First-principles data

Mg₂B (magnesium boride) in R-3m, No. 166 / HSE / DOS near EF (about ±0.2 eV) 0.244 states/eV per atom
SrAuZn₂Ge (strontium gold zinc germanide) in I4mm, No. 107, in the CaAuZn₂Ge lattice / HISS / DOS near EF (about ±0.2 eV) 0.249 states/eV per atom
B27 TiSi, sheared by +1.12% between the [100] and [010] axes / HSE / DOS near EF (about ±0.2 eV) 0.179 states/eV per atom / E(ε) − E(0) 0.912 meV/atom / shear stress component 1.794 GPa
ordered TaSi₀.₅Ge₀.₅ in Cmmm, No. 65 / r²SCAN / DOS near EF (about ±0.2 eV) 0.398 states/eV per atom / average electron speed at the Fermi level 7.822 10⁵ m/s
VSn in I4/mmm / WC / DOS near EF (about ±0.2 eV) 0.791 states/eV per atom / average electron speed at the Fermi level 2.938 10⁵ m/s
Mg6SnAl in P4/mmm, on the lattice of Mg6GaAl / GGA-PBEsol (remark: doubtful: the k-mesh, or the interpolation on it, may be too coarse) / DOS near EF (about ±0.2 eV) 0.413 states/eV per atom
AuInAg₂ intermetallic in P4/mmm, No. 123 / GGA-PBEsol / DOS near EF (about ±0.2 eV) 0.265 states/eV per atom / polycrystalline shear modulus in the Voigt-Reuss-Hill approximation 16.06 GPa / Hill Young's modulus EH 45.81 GPa / stiffness matrix element C11 117.6 GPa / stiffness matrix element C12 88.98 GPa / stiffness matrix element C13 103.4 GPa
Hf2 S5 Te1 W1 in P3m1, No. 156 / r²SCAN+D3(BJ) / DOS near EF (about ±0.2 eV) 0.381 states/eV per atom